Crystal  Symmetry  System  Method  Calculated direct band gap [eV]  expt.
rhombohedral GeSnSSe(112̄0)  R3m  6.0 Å slab  GGA-PBEsol  0.648  -
rutile TiO2  P42/mnm  -  r²SCAN  2.193  smallest direct gap = 3.2 eV (rutile)
rhombohedral KScO₂(112̄0)  R3̄m  7.9 Å slab  GGA-PBEsol  3.108  -
tetragonal Pb₃Se₂Te(110)  I4/mmm  6.2 Å slab  PBE0@PBE  2.079  -